DFT results

- TiSnS2Se2 in P3m1, Cl substituting for S (next to 3 Sn), 1 in 8: r2SCAN+D3(BJ) lattice constant a 3.635 Å, lattice constant c 12.04 Å, mean distance from the doped site to its 3 nearest neighbours 2.731 Å, change in volume per atom 0.702 %